First-principles data

According to one-shot HSE06 on r²SCAN+rVV10 orbitals and geometries, a free-standing Hf₀.₅Zr₀.₅O₂ slab (parent phase: monoclinic P21/c, orientation: (1̄11), cation layers: 6) (Hf and Zr in alternate planes, 2×1 cell, bare, doped with 2 La for Hf and 1 O vacancy per 88 Å² cell, dopants in the outermost cation layer) (remark: not checked against measurements) has a La dopant formation energy with hexagonal La₂O₃ as source and monoclinic HfO₂ as sink of -0.717 eV per La.
At the LDA on r²SCAN+rVV10 geometries level, a vacuum-separated ZrO₂ (111) slab containing 6 cation planes and constructed from the non-centrosymmetric orthorhombic structure (space group Pca2_1) (polar axis c, with 1 × (OH⁻ added on the positive face and H⁺ added on the negative face), doped with 2 La for Zr and 1 O vacancy per 46 Å² cell, dopants in the outermost cation layer at the polarization's negative face) (remark: not checked against measurements; includes a lasting rearrangement of the host) shows a La dopant formation energy with hexagonal La₂O₃ as source and monoclinic ZrO₂ as sink of -0.823 eV per La.
At the one-shot HSE06 on r²SCAN+rVV10 orbitals and geometries level, a free-standing (110) film of 6 cation layers cut from rutile (P42/mnm) TiO2 (2×1 cell, bare, doped with 2 La for Ti and 1 O vacancy per 38 Å² cell, dopants in the middle layers) (remark: not checked against measurements) shows a solution energy (taking up hexagonal La2O3 and giving off rutile TiO2) of 0.373 eV per La.